Computed values

crystal  symmetry  method  N(E) within ~0.4 eV of E$_F$ [states/eV per atom]
hexagonal Nb$_2$SSe$_3$  P$\bar{6}$m2  TM  0.728